Simulation summary

Formula	Space group	Case	Theory	Remark	Result
Ni2AuCuN	P4/mmm, #123	-	PET-OMat-S (machine-learned potential)	-	elastic stiffness constant C44 52.25 GPa; highest Γ-point phonon frequency of the simulation cell 539.8 cm^-1; polycrystalline Poisson's ratio ν (Hill average) 0.347; polycrystalline longitudinal sound velocity 4.870 km s⁻¹; aggregate shear-wave velocity VS 2.357 km s⁻¹; θD from the mean sound velocity 349.5 K
K2UF6	P-62m	-	r2SCAN meta-GGA	-	elastic stiffness constant C44 18.80 GPa; highest spin moment of any atom 1.699 μ_B; polycrystalline Poisson's ratio ν (Hill average) 0.304; polycrystalline longitudinal sound velocity 4.024 km s⁻¹; aggregate shear-wave velocity VS 2.137 km s⁻¹; θD from the mean sound velocity 286.4 K
In2GaAlP4	P3m1, #156	-	PET-OMAD-S (machine-learned potential)	-	elastic stiffness constant C44 29.29 GPa; polycrystalline Poisson's ratio ν (Hill average) 0.292; empirically estimated Vickers hardness 5.227 GPa; polycrystalline longitudinal sound velocity 5.361 km s⁻¹; aggregate shear-wave velocity VS 2.906 km s⁻¹; θD from the mean sound velocity 340.5 K
NbW4V5	P4/mmm, #123	fixed NbW4Mo5 cell	PET-OMat-S (machine-learned potential)	-	elastic stiffness constant C44 20.82 GPa; polycrystalline Poisson's ratio ν (Hill average) 0.411; polycrystalline longitudinal sound velocity 4.378 km s⁻¹; aggregate shear-wave velocity VS 1.700 km s⁻¹; θD from the mean sound velocity 226.9 K
In4Ga2Sb3As3	P-4m2, #115	-	r2SCAN meta-GGA	-	elastic stiffness constant C44 35.24 GPa; polycrystalline Poisson's ratio ν (Hill average) 0.276; empirically estimated Vickers hardness 4.183 GPa; polycrystalline longitudinal sound velocity 4.021 km s⁻¹; aggregate shear-wave velocity VS 2.238 km s⁻¹; θD from the mean sound velocity 239.5 K
Fe2PtAl3	P4/mmm, #123	-	PET-OMat-S (machine-learned potential)	-	elastic stiffness constant C44 113.2 GPa; polycrystalline Poisson's ratio ν (Hill average) 0.282
HgCd3S3Te	P3m1, #156	-	GGA-PBEsol	-	elastic stiffness constant C44 12.26 GPa; polycrystalline Poisson's ratio ν (Hill average) 0.373; polycrystalline longitudinal sound velocity 3.554 km s⁻¹; aggregate shear-wave velocity VS 1.598 km s⁻¹; θD from the mean sound velocity 178.4 K
CrFe2ZnN	P4/mmm, #123	-	GGA-PBEsol	-	elastic stiffness constant C44 111.2 GPa; highest spin moment of any atom 1.018 μ_B; aggregate shear-wave velocity VS 4.090 km s⁻¹; θD from the mean sound velocity 620.1 K
Sr2HfSe4	I4/mmm, #139	-	PET-MAD-S 1.6 (machine-learned potential)	-	elastic stiffness constant C44 19.53 GPa; polycrystalline Poisson's ratio ν (Hill average) 0.293; polycrystalline longitudinal sound velocity 4.018 km s⁻¹; aggregate shear-wave velocity VS 2.173 km s⁻¹; θD from the mean sound velocity 234.3 K
Zr4FeNi	I422	-	PET-OMat-S (machine-learned potential)	-	elastic stiffness constant C44 24.87 GPa; polycrystalline Poisson's ratio ν (Hill average) 0.406
BaMoSe4	I41/a	-	PET-MAD-S 1.6 (machine-learned potential)	-	elastic stiffness constant C44 10.52 GPa; polycrystalline Poisson's ratio ν (Hill average) 0.385; polycrystalline longitudinal sound velocity 2.821 km s⁻¹; aggregate shear-wave velocity VS 1.218 km s⁻¹; θD from the mean sound velocity 128.8 K
In3Ga4BP8	P3m1, #156	-	PET-OMAD-S (machine-learned potential)	-	elastic stiffness constant C44 32.88 GPa; polycrystalline Poisson's ratio ν (Hill average) 0.292; empirically estimated Vickers hardness 5.543 GPa; polycrystalline longitudinal sound velocity 5.348 km s⁻¹; aggregate shear-wave velocity VS 2.897 km s⁻¹; θD from the mean sound velocity 349.3 K
LaCe2SnO	P4/mmm, #123	-	r2SCAN meta-GGA	doubtful	elastic stiffness constant C44 31.58 GPa; polycrystalline Poisson's ratio ν (Hill average) 0.285; polycrystalline longitudinal sound velocity 3.945 km s⁻¹; aggregate shear-wave velocity VS 2.164 km s⁻¹; θD from the mean sound velocity 246.2 K
Ga2InNAs2	P3m1, #156	-	PET-OMat-S (machine-learned potential)	-	elastic stiffness constant C44 23.66 GPa; polycrystalline Poisson's ratio ν (Hill average) 0.413; empirically estimated Vickers hardness 1.743 GPa
GaPd6Te	P4/mmm, #123	-	PET-OMat-S (machine-learned potential)	-	elastic stiffness constant C44 31.44 GPa; polycrystalline Poisson's ratio ν (Hill average) 0.400; polycrystalline longitudinal sound velocity 3.917 km s⁻¹; aggregate shear-wave velocity VS 1.596 km s⁻¹; θD from the mean sound velocity 213.3 K
K2BiRuO6	Fm-3m, #225	-	GGA-PBEsol	-	elastic stiffness constant C44 28.55 GPa; highest spin moment of any atom 0.607 μ_B; aggregate shear-wave velocity VS 2.965 km s⁻¹; θD from the mean sound velocity 403.7 K